* Ta(CH$_{3}$)I$_{4}$/Al$_{3}$Ta(110) (Al-terminated): rev-vdW-DF2 total net Bader charge summed over the adsorbate atoms -1.75 e, Δφ on adsorption at 1.4 nm² per adsorbate 0.53 eV, harmonic ν$_{max}$ of the adsorbate 2996 cm^-1
* HF adsorbate on a clean TiC(100) substrate, molecular adsorbate, areal density 0.82 nm⁻²: r2SCAN+rVV10 (remark: at best metastable, as a reacted form is lower in r2SCAN+rVV10) q$_{ads}$ (Bader, net) -0.12 e, change in work function on adsorption (ΔΦ) 0.22 eV
* cyclo[CCHCHCHCHCH] adsorbed on Si-terminated hexagonal MoSi2(10-11): rev-vdW-DF2 total net Bader charge summed over the adsorbate atoms -0.66 e, Δφ on adsorption at 1.07 nm² per adsorbate -0.62 eV, harmonic ν$_{max}$ of the adsorbate 3100 cm^-1
* Si(OEt)4 adsorbed on hydroxylated α-Al2O3(0001), with 15.3 bridging OH per nm², molecular adsorbate, areal density 0.73 nm⁻²: r2SCAN+rVV10 q$_{ads}$ (Bader, net) 0.00 e, change in vacuum level on adsorption -0.26 eV
* PO/Ir(111): rev-vdW-DF2 total net Bader charge summed over the adsorbate atoms 0.12 e, Δφ on adsorption at 1.03 nm² per adsorbate 0.60 eV, harmonic ν$_{max}$ of the adsorbate 1213 cm^-1
* C2(ads) on (Ni,Si)-terminated NiSi(111) (Si precoverage = 13.0 atoms/nm²), surface cell area 1.16 nm²: rev-vdW-DF2 (remark: the surface itself rearranges) total net Bader charge summed over the adsorbate atoms -2.71 e, ΔΦ$_{ads}$ -0.09 eV, harmonic ν$_{max}$ of the adsorbate 1318 cm^-1
* TiH(N(CH3)2)2Cl adsorbed on Al-terminated γ-TiAl(110): rev-vdW-DF2 total net Bader charge summed over the adsorbate atoms -1.53 e, Δφ on adsorption at 1.37 nm² per adsorbate -0.52 eV, harmonic ν$_{max}$ of the adsorbate 3008 cm^-1
* HexSH adsorbed on Mo(110), with half a layer of O in threefold hollows (2×1), molecular adsorbate, areal density 0.89 nm⁻²: r2SCAN+rVV10 (remark: at best metastable, as a reacted form is lower in r2SCAN+rVV10) q$_{ads}$ (Bader, net) 0.03 e, change in work function on adsorption (ΔΦ) -1.20 eV